Calculated properties

Within AMSET without the carriers' screening of phonons (r2SCAN's bands fitted to HSE06's, with spin-orbit coupling), TaI2Br2 (Immm) is found to have a μ_p at 900 K from AMSET of 0.0 cm²/(V s), a maximum p-type power factor at 900 K from AMSET of 2.0 μW/(cm K²), a Seebeck coefficient calculated with AMSET at 900 K and a hole concentration of 10¹⁹ cm⁻³ of 633 uV/K, a peak p-type ZT at 900 K with an assumed lattice thermal conductivity of 0.17, an AMSET-calculated p-type mobility at 900 K along the axis with the second-highest mobility of 0.0 cm²/(V s) and an inverse hole lifetime due to polar phonons in the impurity-free crystal at 900 K of 718.5 per ps.
Within r2SCAN+rVV10, orthorhombic KAuO2 (Pmmm) is found to have an incompressibility of 63 GPa.
monoclinic K2ThTe3 (C2/m) was studied in HSE06 hybrid DFT, where its mean atomic volume equals 39.5 Å3/atom.
Within r2SCAN meta-GGA, wurtzite MgS (P63mc) is found to have an incompressibility of 60 GPa. As measured, MgS (Fm-3m) has a bulk modulus of 78.9 GPa.
hexagonal Hf5Si3N (P63/mcm) was studied in G0W0 from r2SCAN, where its G0W0 electron lifetime at 2 eV equals 9.0 fs, its electron λ_inel (2 eV, G₀W₀) equals 3.6 nm, its electron λ_inel (5 eV, G₀W₀) equals 0.6 nm, its inelastic lifetime τ of 2 eV holes in the G0W0 approximation equals 7.4 fs and its hot-hole inelastic mean free path λ_h at 2 eV from one-shot GW equals 1.4 nm.
cubic Ta (Im-3m) was studied in r2SCAN meta-GGA, where its elastic shear modulus equals 67 GPa and its Young's modulus equals 181 GPa. When it is measured, the shear modulus is 68.9 GPa (293 K, isotropic aggregate) and the Young's modulus is 185.7 GPa (bcc, polycrystal, 298 K).
Within r2SCAN+rVV10, the (01-13) surface plane of hexagonal perovskite Ba5Nb4O15 is found to have a surface energy of 1.07 J/m^2.
The (111) surface plane of monoclinic PdS2 (C2/c) was studied in r2SCAN meta-GGA, where its surface energy equals 0.79 J/m^2.
Within MPB, on r2SCAN with the gap of HSE06, orthorhombic CuAsSe2 (Pnma) is found to have a minimum wavelength for anomalous GVD in a waveguide of 1265 nm.
orthorhombic Cs2LiNbTe4 (Fddd) was studied in r2SCAN+rVV10 with independent particles and HSE06's gap, at long wavelengths, where its Δn(ω→0) in the IPA equals 0.104 and its zero-frequency IPA refractive index n(0) equals 2.41.
Within r2SCAN+rVV10, monoclinic Cs2SnSe3 (C2/m) is found to have a ρ of 4.37 g cm⁻³, a formation energy with respect to competing phases of -29 meV/atom and a cohesion energy of 3.28 eV atom⁻¹.
Within r2SCAN+rVV10, orthorhombic Sc4Sb3S (Cmmm) is found to have a net spin moment of 0.00 μB/atom.